Computed values

HfRhP (space group P31m) by SG4 -> density of states within about 0.4 eV of the Fermi energy 0.454 states/eV per atom
Pt7Pd (space group Fm-3m) by MS-B86bl -> density of states within about 0.4 eV of the Fermi energy 1.519 states/eV per atom
Ta5Si3 (space group Fmmm) by MS-PBEl -> density of states within about 0.4 eV of the Fermi energy 0.362 states/eV per atom
BaCaZn (space group P4/mmm), Sr substituting for Ba, 25% Sr by r²SCAN -> density of states within about 0.4 eV of the Fermi energy 0.838 states/eV per atom
CdPtRh2O6 (space group Cmmm) by r²SCAN -> density of states within about 0.4 eV of the Fermi energy 0.611 states/eV per atom
ScRh2Si (space group I4/mmm) by r²SCAN -> density of states within about 0.4 eV of the Fermi energy 0.311 states/eV per atom
Sc4BiTe3 (space group I4/mmm) by LDA -> density of states within about 0.4 eV of the Fermi energy 0.728 states/eV per atom
Ti6PtGe2 (space group P-62m), neutral titanium on the germanium site, calculated in a cell of 27 atoms by HSE12s -> density of states within about 0.4 eV of the Fermi energy 0.732 states/eV per atom
CaF2-type PtAl2, magnesium dopant on an aluminum site, site fraction 1/16 by optPBE-vdW -> density of states within about 0.4 eV of the Fermi energy 0.388 states/eV per atom
HfV3Al2C2 (space group P3m1), titanium dopant on a vanadium site (site 3 of 3), site fraction 1/12 by AM05 -> density of states within about 0.4 eV of the Fermi energy 0.530 states/eV per atom
MnFeBr4 (space group R-3m), neutral vacant iron site, calculated in a cell of 24 atoms by r²SCAN -> density of states within about 0.4 eV of the Fermi energy 0.323 states/eV per atom, spin polarization near the Fermi level -19.81 %, net spin magnetic moment per cell 33.99 μ_B, largest on-site spin moment 4.598 μ_B
Fe5Al3B2 (space group P4/mbm), oxygen dopant on a boron site, x_O = 12.5% by r²SCAN (remark: doubtful) -> density of states within about 0.4 eV of the Fermi energy 0.576 states/eV per atom, spin polarization near the Fermi level -18.77 %, net spin magnetic moment per cell 21.32 μ_B, largest on-site spin moment 2.524 μ_B
WRh3 (space group P63/mmc), Hf substituting for W, 1 in 6 by GGA-PBEsol (remark: doubtful: the average over energy may be far from the value at the Fermi level itself, and can even change the other way) -> density of states within about 0.4 eV of the Fermi energy 0.662 states/eV per atom
MgYCu (space group P-62m) by LAK -> density of states within about 0.4 eV of the Fermi energy 0.776 states/eV per atom
MoPd6Zn (space group P4/mmm), neutral zinc on the molybdenum site, calculated in a cell of 32 atoms by GAM -> density of states within about 0.4 eV of the Fermi energy 0.698 states/eV per atom
CaPtAuAl2 (space group Fmm2) by r²SCAN-L -> density of states within about 0.4 eV of the Fermi energy 0.478 states/eV per atom
V6AlGe (space group Pm-3), neutral germanium on the aluminum site, calculated in a cell of 32 atoms by GGA-PBEsol -> density of states within about 0.4 eV of the Fermi energy 1.357 states/eV per atom, net spin magnetic moment per cell 0.000 μ_B, largest on-site spin moment 0.000 μ_B
RhAl3 (space group P6_3/mmc) by GGA-PBEsol -> density of states within about 0.4 eV of the Fermi energy 0.223 states/eV per atom
Hf8C4N (space group R-3m), oxygen dopant on a carbon site (site 1 of 2), site fraction 1/8 by GGA-PBEsol -> density of states within about 0.4 eV of the Fermi energy 0.352 states/eV per atom
Zr2Fe2In (space group P4/mbm), sodium dopant on a zirconium site, site fraction 1/12 by r²SCAN -> density of states within about 0.4 eV of the Fermi energy 0.718 states/eV per atom, spin polarization near the Fermi level -12.32 %, net spin magnetic moment per cell 21.85 μ_B, largest on-site spin moment 2.540 μ_B
BaSrPbGe (space group C2) by optB86b-vdW -> density of states within about 0.4 eV of the Fermi energy 0.453 states/eV per atom
Pd2AsTe (space group P2_1/c), tin dopant on an arsenic site, site fraction 1/8 by HSE -> density of states within about 0.4 eV of the Fermi energy 0.366 states/eV per atom
FeCo5Ga2 (space group I4/mmm) by GGA-PBEsol -> density of states within about 0.4 eV of the Fermi energy 0.864 states/eV per atom, spin polarization near the Fermi level -52.47 %, largest on-site spin moment 2.730 μ_B
MnFePd3Ni3 (space group P4mm), Ag substituting for Mn, 1 in 4 by GGA-PBEsol -> density of states within about 0.4 eV of the Fermi energy 0.825 states/eV per atom, spin polarization near the Fermi level -30.56 %, net spin magnetic moment per cell 33.92 μ_B, largest on-site spin moment 3.700 μ_B
Sc9HfAl2 (space group P4/mmm), neutral Sc vacancy (site 1 of 4), 24-atom cell by GGA-PBEsol -> density of states within about 0.4 eV of the Fermi energy 1.324 states/eV per atom
Au2Zn2In (space group I4/mmm), Ge substituting for In, 1 in 5 by r²SCAN -> density of states within about 0.4 eV of the Fermi energy 0.289 states/eV per atom
ordered Sn0.25Ge0.75 (space group R3m), phosphorus dopant on a germanium site (next to 4 Ge), x_P = 4.76% by r²SCAN -> density of states within about 0.4 eV of the Fermi energy 0.159 states/eV per atom
Zr3CuAl3Ge2 (space group P-62m), neutral vacant aluminum site, calculated in a cell of 27 atoms by HISS -> density of states within about 0.4 eV of the Fermi energy 0.364 states/eV per atom
Nb13W3 (space group Amm2) by HSE -> density of states within about 0.4 eV of the Fermi energy 0.997 states/eV per atom
Zn3Al (space group P4/mmm), silver dopant on a zinc site (next to 4 Al and 8 Zn), site fraction 1/24 by GGA-PBEsol -> density of states within about 0.4 eV of the Fermi energy 0.294 states/eV per atom
Ti2InN MAX phase by AM05 -> density of states within about 0.4 eV of the Fermi energy 0.536 states/eV per atom
Ti3Nb2Ru6Al (space group Pmm2), neutral vacant niobium site (site 1 of 2), calculated in a cell of 24 atoms by vdW-DF2 (remark: doubtful: the average over energy may be far from the value at the Fermi level itself, and can even change the other way) -> density of states within about 0.4 eV of the Fermi energy 0.401 states/eV per atom